crystal; system; theory; remark; result
HfI* -> Hf* + I* on Hf/N-terminated HfN (100); -; RPBE//rev-vdW-DF2; this method puts whole depositions too far uphill; Δ_rE for separately adsorbed species 0.43 eV
GaF3(01-12) with a single GaF3 unit added; ligand transfer F* + HCl → Cl* + HF, which hands Cl to the added Ga atom (originally bonded to 6 F), 2.01 nm² cell; rev-vdW-DF2//r2SCAN+rVV10; "not checked against measurements; a surface atom is also pulled from its site"; reaction energy from the separated reactants to the adsorbed products, before desorption -1.39 eV
fluorinated α-Al2O3 (0001) surface with an F coverage of 15.3 nm⁻²; "ligand transfer F* + SiCl4 → Cl* + SiFCl3, which hands Cl to a top Al atom (originally bonded to 3 O and 3 F; already with 2 Cl in place of as many F), 1.37 nm² cell"; HSE06-D3(BJ)//r2SCAN+rVV10; "not checked against measurements; a surface atom is also pulled from its site; the product has a lower form"; "overall reaction energy, separated reactants to separated products 2.05 eV; product desorption energy 0.80 eV"
(110)-oriented silicon in which every top surface atom carries one H atom; etch step (*Si)(*SiH)2Si• + ClF3(g) → (*Si)(*SiH)2SiF + ClF2(g) (the dangling bond taking F from ClF3), 1.25 nm² cell; HSE06-D3(BJ)//r2SCAN+rVV10 with a ωB97M-V cluster correction; "not checked against measurements; a structure isn't fully relaxed; other bonds change too"; "overall reaction energy (isolated reactants to isolated products) -3.78 eV; desorption energy of the gas-phase product 3.03 eV"